Computed values

We ran ωB97M-V//r²SCAN+rVV10 on the reaction N (adatom) + As (top layer) → N (top layer) + As (adatom) (incorporation of an adatom) on clean (110) face of GaAs (1.35 nm² cell) (remark: not checked against measurements; includes a rearrangement of the surface) and found that its incorporation energy E_inc, negative for favourable incorporation is -0.95 eV.